Simulation summary

Formula	System	Functional	Remark	Result
the reaction Mo((CH3)3CN)2* → Mo(CH3C(CH2)(CH3)N)((CH3)3CN)* + H* on Mo(111)	-	r2SCAN+rVV10//rev-vdW-DF2	this method puts whole depositions too far uphill	energy change of the surface reaction, each species adsorbed on its own -0.10 eV
reaction Ru(C2H5)Cp(CO)2* → RuCp(CO)2* + C2H5* on Ru(0001)	-	RPBE//rev-vdW-DF2	this method puts whole depositions too far uphill	energy change of the surface reaction, each species adsorbed on its own -1.17 eV
a-SiO2 slab with 4.1 surface OH per nm²	reaction O-H* + PH2(tBu) → O-PH(tBu)* + H2 (PH2(tBu) = (tert-butyl)phosphine), cell footprint 1.45 nm²	r2SCAN+rVV10	not checked against measurements; one patch of a glass that a learned potential made; the slab has a lower form	E(adsorbed products) − E(separated reactants) -0.45 eV; energy of the separated products relative to the separated reactants -0.39 eV; gaseous product desorption energy 0.07 eV
the reaction CH3C(CH)CH2* → CH3C(CH)CH* + H* on Al/Ir-terminated IrAl(110)	-	optB88-vdW//rev-vdW-DF2	not checked against measurements	energy change of the surface reaction, each species adsorbed on its own -0.25 eV
conversion of surface-bound cyclo[CCH2CH2CH(O)CHCH2CH2CH] to cyclo[CCH(O)CH2CH2CCHCH2CH2] by O adatoms, with OH* as co-product, on Rh(111)	-	optB88-vdW//rev-vdW-DF2	not checked against measurements	energy change of the surface reaction, each species adsorbed on its own -0.09 eV
reaction cyclo[CH2CH2CH2CHCHCH]* → chd* + H* on Al-terminated RuAl(100)	chd: 1,3-cyclohexadiene	rev-vdW-DF2	not checked against measurements	energy change of the surface reaction, each species adsorbed on its own 0.11 eV
a-Al2O3 slab with 7.2 surface OH per nm²	reaction O-H* + MoCl5 → O-MoCl4* + HCl at a full inhibitor layer of benzotriazole (bound by benzotriazole + OH* → C6H4N3* + H2O; 3.6 per nm²), less one molecule per cell,, cell footprint 1.11 nm²	optB88-vdW//r2SCAN+rVV10	not checked against measurements; one patch of a glass that a learned potential made; the slab has a lower form	energy of the separated products relative to the separated reactants -1.21 eV
dissociation of adsorbed CF2C(O)CHC(CF)O into adsorbed CC(O)CHC(CF2)O and F on Cu(111)	-	r2SCAN+rVV10//rev-vdW-DF2	not checked against measurements	energy change of the surface reaction, each species adsorbed on its own -0.49 eV
Ir(111), with a quarter layer of O in fcc hollows (2×2)	reaction RuCp2 → C10H9Ru* + H* (dissociative adsorption), cell cross-section 1.02 nm² parallel to the surface	RPBE//r2SCAN+rVV10	not checked against measurements	overall reaction energy, from the separated reactants to the product 0.68 eV; reaction energy relative to the separated reactants, product at the best site found 0.53 eV
reaction Ti(CH3CH(CH3)O)2* → Ti(CH3CH(CH3)O)(CH3C(CH3)O)* + H* on Al-terminated Al3Ti(110)	-	rev-vdW-DF2	this method puts whole depositions too far uphill; the program warned about an electronic state	energy change of the surface reaction, each species adsorbed on its own 0.65 eV
surface reaction WOCl4(ads) + H(ads) → WOCl3(ads) + HCl(ads) on W(110)	-	r2SCAN+rVV10//rev-vdW-DF2	this method puts whole depositions too far uphill	energy change of the surface reaction, each species adsorbed on its own 1.36 eV
a-Si3N4 with an areal density of 4.3 per nm² for NH2 and 4.3 per nm² for NH	reaction NH2* + pyrrole → NC4H4* + NH3, cell footprint 1.16 nm²	rev-vdW-DF2//r2SCAN+rVV10	not checked against measurements; its edge-sharing tetrahedra may be unusually reactive; one patch of a glass that a learned potential made; the slab has a lower form	E(adsorbed products) − E(separated reactants) -0.50 eV; energy of the separated products relative to the separated reactants -0.32 eV; gaseous product desorption energy 0.18 eV
the reaction CCC* → C2* + C* on Al/Rh-terminated RhAl(110)	-	RPBE//rev-vdW-DF2	not checked against measurements	energy change of the surface reaction, each species adsorbed on its own 0.18 eV
Si(100)-(2×1), with one OH and one H on each dimer, and every OH on the same side of the row	reaction O-H* + O-Si(SiCl3)Cl2* → (O)2Si(SiCl3)Cl* + HCl (later ligand exchange; following O-H* + Si2Cl6 → O-Si(SiCl3)Cl2* + HCl; the grafted Si is bonded to one O of the surface; SiCl3 = trichlorosilyl), 1.18 nm² cell	RPBE//r2SCAN+rVV10	not checked against measurements	ΔE_rxn (separated products, best site found) 0.25 eV